Computed values

formula & theory & E_step − E_terrace (adatom at the lower step edge) [eV] \\
\hline
single Bi adatom at an A step (with a square microfacet) of Au(111) & RPBE & -0.648 \\